crystal & space group & system & theory & result \\
\hline
CaPdIn & P31m, No. 157 & substitutional gold impurity at the palladium site (Au$_{\mathrm{Pd}}$) (next to 3 Ca and 6 In), 1 out of 9 & optB88-vdW & average DOS within approximately ±0.4 eV of the Fermi level 0.499 states/eV per atom \\
Ga3Al3N4P2 & P-4m2 & Ge substituting for P, 1 in 8 & DFT-PBEsol & substitution energy E$_{sub}$ 1.3 eV \\
MgAgZn$_{2}$ & I$\bar{4}$m2, No. 119 & - & PET-OMat-S (machine-learned potential) & elastic tensor component C$_{44}$ 28.05 GPa; Poisson's ratio (Voigt–Reuss–Hill average) 0.352; longitudinal wave speed c$_{L}$ in a polycrystal 3.770 km s⁻¹; v$_{t}$ (polycrystal) 1.803 km s⁻¹; θ$_{D}$ from elastic constants 235.9 K \\
Ta$_{2}$Si & I4/mcm, No. 140 & substitutional rhenium impurity at the silicon site (Re$_{\mathrm{Si}}$), 1 out of 8 & DFT-HSE06 & substitution energy E$_{sub}$ 2.0 eV \\